DFT results

HfZrO4 [Pc], interstitial O next to interstitial O, an ordered alloy, in its lowest form at each charge; DD-r2SCAN (remark: not checked against measurements); Ω_rel for q = +2 with EF at the valence-band maximum 16.9 Å^3; relaxation volume (charge state +2, electron reservoir at the CBM) 21.2 Å^3; ∂E^f/∂ε_biax, (001) plane, tensile ε > 0, q = +2, EF = VBM -275 meV/%; ∂E_form/∂ε for [100] uniaxial loading with free lateral relaxation, tensile strain positive, charge +2, Fermi energy at the VBM -128 meV/%
4H-SiC [P63mc, No. 186], defect pair of a F dopant on a C site and a P dopant on a C site (F_C–P_C), charge-state-specific ground-state geometry; DFT-r2SCAN (remark: not checked against measurements); Ω_rel for q = +1 with EF at the valence-band maximum 17.1 Å^3; relaxation volume (charge state +1, electron reservoir at the CBM) 17.5 Å^3; ∂E^f/∂ε_biax, (001) plane, tensile ε > 0, q = +1, EF = VBM -259 meV/%; rate of change of the formation energy with uniaxial-stress tensile strain along [100], q = +1, Fermi energy at the valence band edge, lowest value over orientations -180 meV/%; max. dE_f/dε over orientations (uniaxial stress ∥ [100], tensile ε > 0, q = +1, EF = E_VBM) 15 meV/%
Hf [P63/mmc], Hf vacancy at the I2 stacking fault on (0001); DFT-r2SCAN; relaxation volume far from the fault -8.2 Å^3
AlN, Al monovacancy (V_Al), charge-state-specific ground-state geometry; DD-r2SCAN (remark: not checked against measurements); Ω_rel for q = -3 with EF at the valence-band maximum 7.0 Å^3; relaxation volume (charge state -3, electron reservoir at the CBM) -14.1 Å^3; ∂E^f/∂ε_biax, (001) plane, tensile ε > 0, q = -3, EF = VBM -540 meV/%; ∂E_form/∂ε for [100] uniaxial loading with free lateral relaxation, tensile strain positive, charge -3, Fermi energy at the VBM -192 meV/%
zinc-blende Si0.5Ge0.5 [F-43m, No. 216], Hg dopant on a Si site (Hg_Si), ordered phase of the alloy, minimum-energy defect configuration at each q; DFT-r2SCAN (remark: the spin is unsure; not checked against measurements); relaxation volume in charge state 0 11.0 Å^3; rate of change of formation energy with (001) in-plane biaxial tensile strain at charge 0 -75 meV/%; strain derivative of the defect formation energy for uniaxial stress along [110] (tensile strain positive), charge state 0, minimum over defect orientations -50 meV/%; dE_f/dε for uniaxial stress ∥ [110] (ε > 0 in tension, q = 0, max. over orientations) -23 meV/%
Mo3Si [Pm-3n, No. 223], interstitial H (H_i), another low-lying interstitial site, hydrogen adjacent to 1 silicon and 3 molybdenum atoms, 1.63 Å from the nearest silicon position in the perfect crystal; DFT-r2SCAN (remark: rough, from a coarse k-mesh); Ω_rel 3.2 Å^3
BN [F-43m], Ni on B's site, in its lowest form at each charge; DD-r2SCAN (remark: not checked against measurements); relaxation volume in charge state 0 8.6 Å^3; rate of change of formation energy with (001) in-plane biaxial tensile strain at charge 0 -344 meV/%; slope of defect formation energy vs. axial tensile strain, uniaxial stress in the [110] direction, q = 0 -174 meV/%
Si, defect pair of B on a lattice site and Te on a lattice site (B_Si–Te_Si), charge-state-specific ground-state geometry; DFT-HSE06; relaxation volume in charge state 0 -5.2 Å^3; rate of change of formation energy with (001) in-plane biaxial tensile strain at charge 0 40 meV/%; strain derivative of the defect formation energy for uniaxial stress along [110] (tensile strain positive), charge state 0, minimum over defect orientations 13 meV/%; dE_f/dε for uniaxial stress ∥ [110] (ε > 0 in tension, q = 0, max. over orientations) 25 meV/%
Cu [Fm-3m], Bi on Cu's site; DFT-r2SCAN; relaxation volume in a 216-site supercell 16.8 Å^3; shortest defect–Cu distance 2.67 Å; Bader charge of the Bi defect atom 0.13 e
beta-Si3N4, interstitial Sn (Sn_i), in the lowest-lying minimum on its diffusion path; DFT-r2SCAN (remark: not checked against measurements); Ω_rel for q = +2 with EF at the valence-band maximum 7.5 Å^3; relaxation volume (charge state +2, electron reservoir at the CBM) 12.1 Å^3
sphalerite (ZnS), interstitial H (H_i), in the lowest-lying minimum on its diffusion path; DFT-HSE06 (remark: not checked against measurements); Ω_rel for q = +1 with EF at the valence-band maximum 14.3 Å^3; relaxation volume (charge state +1, electron reservoir at the CBM) 24.4 Å^3
zircon (ZrSiO4), oxygen–silicon divacancy (V_O–V_Si), charge-state-specific ground-state geometry; DFT-HSE06 (remark: not checked against measurements); Ω_rel for q = -2 with EF at the valence-band maximum 6.8 Å^3; relaxation volume (charge state -2, electron reservoir at the CBM) -2.0 Å^3; ∂E^f/∂ε_biax, (001) plane, tensile ε > 0, q = -2, EF = VBM -103 meV/%; rate of change of the formation energy with uniaxial-stress tensile strain along [100], q = -2, Fermi energy at the valence band edge, lowest value over orientations -90 meV/%; max. dE_f/dε over orientations (uniaxial stress ∥ [100], tensile ε > 0, q = -2, EF = E_VBM) -8 meV/%